At the HSE level, the calcium silver aluminum fluoride CaAgAlF6 in No. 163 shows a theoretical minimum direct band gap of 5.19 eV and a theoretical band gap with SOC of 5.10 eV.

According to r²SCAN, the Zn-In-Ga compound Zn2InGa9 in No. 141 has an occupation n_3d per Zn atom of 9.9, a band center ε_3d − E_F of occupied Zn states of -7.84 eV, an occupation n_5s per In atom of 1.5, a band center ε_5s − E_F of occupied In states of -3.75 eV, an occupation n_5p per In atom of 1.2 and a band center ε_5p − E_F of occupied In states of -4.15 eV.